{"formula": "orthorhombic ZnGa2Te4 (zinc gallium telluride)", "sg": "#42", "xc": "GGA-PBE", "computed E_gap [eV]": 0.51, "experiment": "ZnGa2Te4 (defect chalcopyrite (uncertain)): band gap 1.35 eV (298 K)"}
{"formula": "monoclinic TiSiO4 (titanium orthosilicate)", "sg": "#5", "xc": "GGA-PBEsol", "computed E_gap [eV]": 3.69}